DFT results

Compound; Space group; Case; Method; Remark; Hole mass (harmonic mean over directions) [m_e]
PdS6Br2; P-1; -; LDA; -; 1.307
COS; R3m, no. 160; +2% equibiaxial strain in (10-10); r2SCAN+rVV10; doubtful; 3.421
C18H4Cl4As4S4; P-1, no. 2; uniaxially strained by +1.5% along [001]; rVV10; doubtful; 2.870
K3SeO4F; I4/mcm; +0.75% shear strain between [100] and [001]; PBEsol; doubtful; 2.942